Simulation summary

With DFT-r2SCAN, we obtain for Ag₄S₅O (space group C2) a mean O–neighbor distance (2 nearest neighbors) of 2.022 Å and a mean S–neighbor distance (2 nearest neighbors) of 2.394 Å.